First-principles data

argyrodite-type Ag₇AsS₆, at the r2SCAN geometry | G0W0@r2SCAN, plus r2SCAN's shift by spin-orbit coupling | calculated band gap 1.6 eV
Sr₂PtZn₆ (P3̄m1, #164) | DFT-r2SCAN | field gradient Vzz (Pt) -0.13 ×10²¹ V/m² | field gradient's asymmetry (Pt) 0.00
CuAuSe₄ (P2₁/m, #11) | DFT-r2SCAN | field gradient Vzz (Au) 23.1 ×10²¹ V/m² | field gradient's asymmetry (Au) 0.12
Ca₄RhBi (C2/c, #15) | DFT-r2SCAN | field gradient Vzz (Rh) -10.8 ×10²¹ V/m² | field gradient's asymmetry (Rh) 0.53 | field gradient Vzz (Bi) 21.1 ×10²¹ V/m² | field gradient's asymmetry (Bi) 0.08 | quadrupole coupling size (Bi) 215 MHz | highest NQR line (Bi) 35.8 MHz
LaIr2Zn4 (P42/mnm) | DFT-r2SCAN | quadrupole coupling size (Ir) 532 MHz | highest NQR line (Ir) 297 MHz
HfMo₂ in contact with InGaP₂ (110) | DFT-r2SCAN | interface energy 0.36 J/m²
Ca₂Zr₃O₈ (C2/m, #12), vanadium substituting for zirconium, 4h position, fractional coordinates 0, 0.26, 0.5, optimal growth conditions for forming this defect | r2SCAN with HSE06 band edges | formation energy with Fermi level in mid gap 0.12 eV
diamond cubic Si, substitutional magnesium impurity (Mg_Si) | DFT-HSE06 | transition level above valence band (0/-1) 0.60 eV | transition level below conduction band (0/-1) 0.55 eV | transition level above valence band (-1/-2) 0.99 eV | transition level below conduction band (-1/-2) 0.16 eV